{"compound": "amorphous Si₃N₄ film surface with NH₂ and NH site densities of 4.3 and 4.3 nm⁻², respectively", "system": "reaction N-H* + B2H6 → N-B2H5* + H2, 1.16 nm² surface unit cell", "method": "ωB97M-V//r2SCAN+rVV10", "remark": "not checked against measurements; its edge-sharing tetrahedra may be unusually reactive; one patch of a glass that a learned potential made; other bonds change too; the slab has a lower form", "reaction energy to the adsorbed products, relative to the separated reactants [eV]": -0.76, "reaction energy to the fully separated products, referenced to the separated reactants [eV]": -0.68, "desorption energy of the gaseous by-product [eV]": 0.08}